DFT results

gaseous CoCp(PMe3)⁻, doublet, anion of: (cyclopentadienyl)(trimethylphosphine)cobalt / ωB97X-D3(BJ) (remark: more diffuse functions might bind the anion more; the ion is at best metastable) / ZPVE: 5.341 eV